Computed values

We ran ωB97X-D3(BJ) on an intermediate in the gas-phase ligand metathesis HfI₄ + BH₃ → HfHI₃ + BH₂I (singlet, with both the old and the new bonds) and found that its entropy at 298 K and 1 bar relative to the separated reactants is -138.0 J/(mol K), its Hf-B distance (additional bond between the two reactants) is 2.41 Å, its Hf-B Mayer bond order (additional bond between the two reactants) is 0.39, its Hf-H distance (additional bond between the two reactants) is 2.14 Å, its Hf-H Mayer bond order (additional bond between the two reactants) is 0.26 and its total Hirshfeld charge on the first reactant's atoms is 0.14 e. When the pre-reaction adduct HCl·Si(O)(OSiH₃)₂ that goes on to form SiCl(OH)(OSiH₃)₂ in the gas phase (singlet; second reactant: a molecular model of a silanone, which is an Si=O; surface modeled: silica) is calculated with ωB97X-D3(BJ), the entropy at 298 K and 1 bar relative to the separated reactants is -120.4 J/(mol K) and the total Hirshfeld charge on the first reactant's atoms is -0.10 e. When the product complex for the gas-phase ligand-exchange reaction Al(CH₃)₂Cl + Al(C₂H₅)₃ → Al(C₂H₅)(CH₃)Cl + Al(C₂H₅)₂(CH₃) (singlet) is calculated with ωB97X-D3(BJ), the entropy at 298 K and 1 bar relative to the separated reactants is -204.0 J/(mol K), the Al-Al distance (additional bond between the two reactants) is 2.78 Å, the Al-Al Mayer bond order (additional bond between the two reactants) is 0.12, the Cl-Al distance (additional bond between the two reactants) is 2.29 Å, the Cl-Al Mayer bond order (additional bond between the two reactants) is 0.61 and the total Hirshfeld charge on the first reactant's atoms is 0.12 e. When the reactant complex of the gas-phase reaction Mo(CO)5 + Si(NH2)4 → MoH(NHSi(NH2)3)(CO)5 (singlet; second reactant: a molecular model of an amino group; surface modeled: silicon nitride) is calculated with ωB97X-D3(BJ), the entropy at 298 K and 1 bar relative to the separated reactants is -168.7 J/(mol K) and the total Hirshfeld charge on the first reactant's atoms is -0.19 e.